{"compound": "tetragonal zirconia-type HfO₂(101) covered by TiN(001)", "method": "r²SCAN+rVV10", "remark": "this method failed a lab check: a work of adhesion's change between two substrates", "W_sep [J m-2]": 1.61, "interfacial work of adhesion (bounded above by 2γ of the metal) [J m-2]": 1.61, "contact angle (CA) [°]": 95}
{"compound": "CdCl₂(0001) (R-3m) covered by Cs₂TeCl₆(111) (Fm-3m)", "method": "r²SCAN+rVV10", "W_sep [J m-2]": 0.21, "shortest distance across the interface [Å]": 3.66, "dipole-induced potential shift at the interface [eV]": -0.04}
{"compound": "AcH₂(111) (Fm-3m) covered by SrSn₂As₂(0001) (R-3m)", "method": "r²SCAN+rVV10", "W_sep [J m-2]": 0.98, "shortest distance across the interface [Å]": 3.25, "contact potential V_c [eV]": 1.40}
{"compound": "I222 Ag2BaSnSe4(001) on P41212 TeO2(100)", "method": "r²SCAN+rVV10", "W_sep [J m-2]": 0.31, "shortest distance across the interface [Å]": 2.38, "dipole-induced potential shift at the interface [eV]": 0.98}
{"compound": "Na₂S₅(110) (Pnma) covered by CrSb(10-10) (P6₃/mmc)", "method": "r²SCAN+rVV10", "remark": "this method failed a lab check: work of separation", "W_sep [J m-2]": 1.42}
{"compound": "GaSb(110) (F-43m) covered by Ag₂GeS₃(110) (Cmc2₁)", "method": "r²SCAN+rVV10", "W_sep [J m-2]": 0.86, "shortest distance across the interface [Å]": 2.30, "dipole-induced potential shift at the interface [eV]": 0.58}
{"compound": "InGaO₃(0001) (P6₃/mmc) covered by Cu₂O(111) (Pn-3m)", "method": "r²SCAN+rVV10", "W_sep [J m-2]": 1.18, "shortest distance across the interface [Å]": 1.87, "dipole-induced potential shift at the interface [eV]": 0.64}
{"compound": "GeAsSe(001) (Pnna) covered by Ba₂OTe(001) (P4/nmm)", "method": "r²SCAN+rVV10", "W_sep [J m-2]": 0.37, "shortest distance across the interface [Å]": 3.60, "dipole-induced potential shift at the interface [eV]": -0.50}
{"compound": "P-3m1 ZrSe2(0001) on R-3c Ga2O3(0001)", "method": "r²SCAN+rVV10", "W_sep [J m-2]": 0.41, "shortest distance across the interface [Å]": 2.86, "dipole-induced potential shift at the interface [eV]": -0.63}
{"compound": "Ag(001) on RuO2(101) (rutile structure)", "method": "r²SCAN+rVV10", "W_sep [J m-2]": 1.41, "interfacial work of adhesion (bounded above by 2γ of the metal) [J m-2]": 1.41, "contact angle (CA) [°]": 85, "interfacial distance [Å]": 1.90}
{"compound": "tetragonal zirconia-type HfO₂(101) covered by Cu(001)", "method": "r²SCAN+rVV10", "remark": "this method failed a lab check: a work of adhesion's change between two substrates", "W_sep [J m-2]": 1.08, "interfacial work of adhesion (bounded above by 2γ of the metal) [J m-2]": 1.08, "contact angle (CA) [°]": 118}
{"compound": "MoS₂(0001) (P6₃/mmc) covered by Co₂B(211) (I4/mcm)", "method": "r²SCAN+rVV10", "remark": "this method failed a lab check: work of separation", "W_sep [J m-2]": 0.93}
{"compound": "Sb(0001) (R-3m) covered by TaTe₂(20-1) (C2/m)", "method": "r²SCAN+rVV10", "W_sep [J m-2]": 0.35, "shortest distance across the interface [Å]": 3.47, "contact potential V_c [eV]": 0.71}
{"compound": "NaCl(001) covered by CuZn(110)", "method": "r²SCAN+rVV10", "remark": "this method failed a lab check: a work of adhesion's change between two substrates", "W_sep [J m-2]": 0.31, "interfacial work of adhesion (bounded above by 2γ of the metal) [J m-2]": 0.31, "contact angle (CA) [°]": 144}
{"compound": "CoAl(110) (Pm-3m) covered by Co₂Si(100) (Pnma)", "method": "r²SCAN+rVV10", "W_sep [J m-2]": 3.97, "shortest distance across the interface [Å]": 2.17, "contact potential V_c [eV]": -0.59}
{"compound": "Ba₂Nb₅O₉(001) (P4/mmm) covered by LaPt₂(100) (Fd-3m)", "method": "r²SCAN+rVV10", "W_sep [J m-2]": 1.83, "shortest distance across the interface [Å]": 2.42, "contact potential V_c [eV]": -0.70}
{"compound": "Cmce Ga(001) on Fm-3m BaF2(111)", "method": "r²SCAN+rVV10", "remark": "this method failed a lab check: work of separation", "W_sep [J m-2]": 0.59}
{"compound": "Cmcm CrB(010) on Fm-3m PrH2(111)", "method": "r²SCAN+rVV10", "W_sep [J m-2]": 2.63, "shortest distance across the interface [Å]": 1.65, "contact potential V_c [eV]": 1.54}
{"compound": "Ba₂ZrS₄(001) (I4/mmm) covered by TiGe₂(111) (Fddd)", "method": "r²SCAN+rVV10", "remark": "this method failed a lab check: work of separation", "W_sep [J m-2]": 0.63}
{"compound": "SnSe(010) (Cmcm) covered by PbTiO₃(210) (P4mm)", "method": "r²SCAN+rVV10", "W_sep [J m-2]": 0.73, "shortest distance across the interface [Å]": 2.19, "dipole-induced potential shift at the interface [eV]": -0.60}
{"compound": "CoF₂(100) (P4₂/mnm) covered by SiTe₂(0001) (P-3m1)", "method": "r²SCAN+rVV10", "remark": "this method failed a lab check: work of separation", "W_sep [J m-2]": 0.26}
{"compound": "GaP(110) (F-43m) covered by PtSi(100) (Pnma)", "method": "r²SCAN+rVV10", "remark": "this method failed a lab check: work of separation", "W_sep [J m-2]": 1.38}
{"compound": "VN(110) covered by Co(0001)", "method": "r²SCAN+rVV10", "W_sep [J m-2]": 3.34, "interfacial work of adhesion (bounded above by 2γ of the metal) [J m-2]": 3.34, "contact angle (CA) [°]": 72, "interfacial distance [Å]": 1.79}
{"compound": "Pm-3m TaIr3(100) on Pm-3m SrTiO3(100)", "method": "r²SCAN+rVV10", "remark": "this method failed a lab check: work of separation", "W_sep [J m-2]": 3.54}